r²SCAN predicts that MnPd4In (C2/m) has an E_form of -0.5 eV/atom.
r²SCAN gives Mo2Pd8Cu (#12) an E_form of -0.1 eV/atom.
r²SCAN predicts that Rb4K3F8 (C2/m) has an E_form of -2.6 eV/atom.
r²SCAN gives Hf3FeN (#63) an E_form of -0.9 eV/atom.
r²SCAN gives Li3PdGa3O8 (#166) an E_form of -1.8 eV/atom.
r²SCAN gives La4TiN5 (#79) an E_form of -1.5 eV/atom.
r²SCAN gives Y3FeCo6Ni2 (#166) an E_form of -0.1 eV/atom.
r²SCAN+rVV10 predicts that Ba2CaBi2 (P-3m1) has an E_form of -1.0 eV/atom.
r²SCAN+rVV10 gives BaHgSnS4 (#34) an E_form of -1.0 eV/atom.
r²SCAN predicts that Cs2BeH4 (Pnma) has an E_form of -0.4 eV/atom.
r²SCAN predicts that V2Ni3 (#63) has an E_form of -0.2 eV/atom.
r²SCAN+rVV10 predicts that La2ScAs2 (#127) has an E_form of -1.4 eV/atom.
r²SCAN+U gives K2CrCl3F (Immm) an E_form of -2.2 eV/atom.
r²SCAN predicts that PbCdZnO4 (#74) has an E_form of -1.2 eV/atom.
r²SCAN gives LaCuPH (#129) an E_form of -1.0 eV/atom.
r²SCAN gives Sc4SbAs3 (#65) an E_form of -1.4 eV/atom.